## K2HgCdF6 [P21/c], (001) surface
r2SCAN+rVV10 results
specific surface energy: 0.52 J m-2

## Mg3Co [P63cm], (10-10) surface
r²SCAN results
specific surface energy: 0.90 J m-2

## Ag2Ga2Te3Se (30-1) surface [No. 5]
r2SCAN+rVV10 results
specific surface energy: 0.44 J m-2

## YAl3C3 (001) surface [No. 61]
r²SCAN results
remark: may be polar
specific surface energy: 1.96 J m-2

## MnFeCo (10-2) surface [No. 11]
r²SCAN results
specific surface energy: 2.04 J m-2

## YGeCl (001) surface [No. 129]
r2SCAN+rVV10 results
specific surface energy: 0.35 J m-2

## (CS2)(S12) [No. 166], (21-31) facet
r2SCAN+rVV10 results
specific surface energy: 0.16 J m-2

## Ca24Sn3XeO32 (100) surface [No. 123]
r²SCAN results
specific surface energy: 0.59 J m-2

## Rh2ZnTe (001) surface [No. 139]
r²SCAN results
specific surface energy: 0.09 J m-2

## Cu2AlO2 (01-11) surface [No. 164]
r²SCAN results
specific surface energy: 0.90 J m-2

## Ti6Ru6OsAl (331) surface [No. 12]
r²SCAN results
specific surface energy: 3.05 J m-2

## LiZnBeAlS4 (110) surface [No. 82]
r²SCAN results
specific surface energy: 0.63 J m-2

## Zr2Fe3Ni (1-10) surface [No. 1]
r²SCAN results
specific surface energy: 2.32 J m-2

## La3RhC4 [Immm], (112) surface
r2SCAN+rVV10 results
specific surface energy: 0.77 J m-2

## yttrium oxycarbonate (31-4) surface [No. 15]
r²SCAN results
specific surface energy: 1.16 J m-2

## Zr2Si3Se (010) surface [No. 63]
r²SCAN results
specific surface energy: 0.21 J m-2

## NiZnAs (102) surface [No. 62], no spin
r²SCAN results
specific surface energy: 0.79 J m-2

## Ba3SrIn4O10 (102) surface [No. 131]
r²SCAN results
specific surface energy: 0.89 J m-2

## Ca2BeZn3P4 (201) surface [No. 11]
r²SCAN results
specific surface energy: 0.75 J m-2

## TiPd3 (20-21) surface [No. 194]
r²SCAN results
specific surface energy: 1.92 J m-2

## strontium manganite (110) surface [No. 221]
r²SCAN results
specific surface energy: 1.36 J m-2

## LiSr2TaO5 [Imma], (001) surface
r²SCAN results
specific surface energy: 1.21 J m-2

## lanthanum oxybromide (001) surface [No. 139]
r²SCAN results
specific surface energy: 0.01 J m-2

## Mg2AsN3 (110) surface [No. 36]
r²SCAN results
specific surface energy: 1.68 J m-2

## two-layer pseudowollastonite (calcium metasilicate), (11-1) facet
r2SCAN+rVV10 results
specific surface energy: 1.08 J m-2

## TaB [Pnma], (001) surface
r²SCAN results
specific surface energy: 3.55 J m-2

## PdPbSn (201) surface [No. 64]
r²SCAN results
specific surface energy: 0.55 J m-2

## HgSnSCl2 (001) surface [No. 63]
r²SCAN results
specific surface energy: 0.19 J m-2

## Ca4AlSi3 [P-1], (001) surface
r²SCAN results
specific surface energy: 0.52 J m-2

## Rh2TiSn (213) surface [No. 139]
GGA-PBEsol results
specific surface energy: 1.85 J m-2

## Pt2Ti4N3 (01-13) surface [No. 164]
GGA-PBEsol results
specific surface energy: 1.57 J m-2

## CoNi2CuGa6 (10-10) surface [No. 156], no spin
r²SCAN results
specific surface energy: 1.37 J m-2